When an interstitial chlorine atom in GeAsSe (space group Pnna) is calculated with r²SCAN+rVV10 (remark: the spin is unsure; a lower state may be missing; this charge state isn't settled), the m_loc(Cl), q = 0, PAW-sphere projection is 0.29 Bohr magnetons.